CoCp2 adsorbed on bare hexagonal La2O3(0001), 0.83 intact molecules per nm²
functional: r2SCAN+rVV10
shortest adsorbate–surface C–La distance: 3.18 Å
largest Δd(Co-C) on adsorption: -0.032 Å
largest C-C bond length change, adsorbed minus free molecule: 0.015 Å